[HSE06 with spin–orbit coupling] TlBa2SbO6 [Fm-3m], electrons: Seebeck coefficient at 900 K and a carrier concentration of 1e+18 cm⁻³ = -393 μV K⁻¹, Seebeck coefficient at 900 K and a carrier concentration of 1e+19 cm⁻³ = -207 μV K⁻¹, Seebeck coefficient at 900 K and a carrier concentration of 1e+20 cm⁻³ = -70 μV K⁻¹
[r²SCAN with spin–orbit coupling] GaCuSr₂O₃S [P4/nmm], conduction-band electrons: Seebeck coefficient at 900 K and a carrier concentration of 1e+18 cm⁻³ = -488 μV K⁻¹, Seebeck coefficient at 900 K and a carrier concentration of 1e+19 cm⁻³ = -294 μV K⁻¹, Seebeck coefficient at 900 K and a carrier concentration of 1e+20 cm⁻³ = -120 μV K⁻¹
[HSE06 with spin–orbit coupling] Pt₂GeO₆ [C2/m], holes: Seebeck coefficient at 900 K and a carrier concentration of 1e+18 cm⁻³ = 817 μV K⁻¹, Seebeck coefficient at 900 K and a carrier concentration of 1e+19 cm⁻³ = 618 μV K⁻¹, Seebeck coefficient at 900 K and a carrier concentration of 1e+20 cm⁻³ = 420 μV K⁻¹, Seebeck coefficient at 900 K and a carrier concentration of 1e+21 cm⁻³ = 223 μV K⁻¹
[r²SCAN with spin–orbit coupling] ordered Mg₀.₅Zn₀.₅Te [P3m1], holes: Seebeck coefficient at 900 K and a carrier concentration of 1e+18 cm⁻³ = 646 μV K⁻¹, Seebeck coefficient at 900 K and a carrier concentration of 1e+19 cm⁻³ = 449 μV K⁻¹, Seebeck coefficient at 900 K and a carrier concentration of 1e+20 cm⁻³ = 259 μV K⁻¹, Seebeck coefficient at 900 K and a carrier concentration of 1e+21 cm⁻³ = 99 μV K⁻¹